{"formula": "triclinic CdHg4SeTe4", "sg": "P1", "xc": "r²SCAN", "alloy formation enthalpy from the I-4 parent compounds Cd5SeTe4 and Hg5SeTe4 [meV per atom]": 1.670}
{"formula": "tetragonal HfWTi2O8", "sg": "P-4m2", "case": "N incorporated on the O sublattice (next to 1 Ti and 2 W), 6.25% N", "xc": "PBEsol+DMFT", "remark": "doubtful: the cells may differ in a second way, such as a distortion that only some of them made, so their differences needn't come from the stated change", "largest local d moment surviving at long times in the paramagnet [Bohr magnetons]": 0.023, "largest instantaneous d-shell moment m_inst [Bohr magnetons]": 1.247}